Computed values

Formula	Symmetry	Theory	Result
monoclinic Pt2YGe2	C2/m, no. 12	r2SCAN	CIE 1976 lightness 75; redness (a*) 3; CIE 1976 b* coordinate 7; CIELAB chroma C* 7
tetragonal FeV2B2	P4/mbm, no. 127	r2SCAN	largest sphere-integrated spin magnetic moment 2.12 μB; mean spin-splitting energy over the uppermost 1 eV of the occupied bands 0.034 eV; mean spin splitting ⟨ΔEs⟩ of the empty bands (lowest 1 eV) 0.051 eV; highest degree of spin polarisation of an electric current 0.0 %; stabilization energy of the best altermagnetic state over the best competing magnetic state 12 meV per magnetic atom
Sr2Au2In3	C2/m	r2SCAN	second-order elastic constant C46 -4.1 GPa
trigonal Sn6PdBa2	P-3m1, no. 164	r2SCAN	real dielectric function ε1(633 nm) -3.5; optical dielectric constant (imaginary part, 633 nm) 21
tetragonal Ba4As2Te	I41/amd, no. 141	r2SCAN+rVV10	electron effective mass for density of states calculations 0.33 m_e; Nc at 300 K 4.7e+18 cm^-3; ΔE to next CB 0.13 eV; mh 1.4 m_e; hole DOS effective mass 1.4 m_e; VB effective density of states at 300 K 4e+19 cm^-3
rhombohedral Zr2HfSrN4	R3m, no. 160	r2SCAN	formation energy -1.77 eV/atom
orthorhombic CoAgCa2F8	Cmmm, no. 65	HSE06	magnitude of the largest Co magnetic moment within atomic spheres 3.06 μB; magnitude of the largest Ag magnetic moment within atomic spheres 0.25 μB
rhombohedral Ga2Cu2Y2La	R-3m, no. 166	r2SCAN	⟨q_Bader⟩(La) 1.50 e; ⟨q_Bader⟩(Y) 1.38 e; ⟨q_Bader⟩(Cu) -0.84 e; ⟨q_Bader⟩(Ga) -1.29 e